DFT results

Task: estimate the PBE+D3(BJ) result for Bi1 Sb7 Te12 [R3m] ((0001) in-plane biaxial strain of +1%).
Answer: out-of-plane strain ε⊥ for the (0001) orientation -1.107 %

Q: What does PBE give for Bi1 Li2 Nb1 O6 [R3] (R3 ordered phase, 23% dissimilar pairs)?
A: The mean atomic volume is 12 A^3/atom.

Task: estimate the GW (G0W0 from PBEsol) result for tetragonal YOCl [P4/nmm] (+3% biaxial strain in the (001) plane).
Answer: calculated bandgap 6.9 eV

Q: What does r²SCAN give for Al2 As4 B1 In1 [P3m1]?
A: The electronic density of states near the Fermi level (within about 0.2 eV) is 0.031 states/eV per atom.